DFT results

| compound | symmetry | measured | theory | compression modulus [GPa] |
|---|---|---|---|---|
| inverse spinel Mg2SnO4 | Imma | - | DFT-r2SCAN | 147 |
| LiNbO3-type FeScO₃ | - | - | DFT-r2SCAN | 191 |
| monoclinic Ca₂V₃O₈ | C2/m, no. 12 | - | r2SCAN+rVV10 | 133 |
| rhombohedral BaSr₄O₅ | R3̄m, no. 166 | - | r2SCAN+U | 89 |
| cubic Sc₃TlB | Pm3̄m, no. 221 | - | DFT-PBEsol | 82 |
| trigonal Pt₃Bi₄Te₂ | P3, no. 143 | - | r2SCAN+rVV10 | 100 |
| LiMg3Zn | R3m | - | DFT-r2SCAN | 41 |
| monoclinic KRe₂O₄F₇ | P2/c, no. 13 | - | r2SCAN+rVV10 | 22 |
| orthorhombic ScPdGa | Pnma, no. 62 | - | DFT-r2SCAN | 115 |
| tetragonal Fe₅Co₄ | I4/mmm, no. 139 | - | DFT-r2SCAN | 199 |
| bcc cobalt | - | Co (hcp, P63/mmc): bulk modulus 191.4 GPa | DFT-r2SCAN | 209 |
| monoclinic Co₄Ga₁₃ | C2/m, no. 12 | - | DFT-r2SCAN | 119 |
| trigonal Sc₂Pd₃Ga | P3̄m1, no. 164 | - | DFT-r2SCAN | 132 |
| tetragonal Ti₂MnCo₅B₂ | P4/mbm, no. 127 | - | DFT-r2SCAN | 211 |
| tetragonal Ti₄GeSb₂ | I4/mcm, no. 140 | - | DFT-r2SCAN | 91 |
| Pd20Hg3P6 | Fm-3m | - | DFT-r2SCAN | 164 |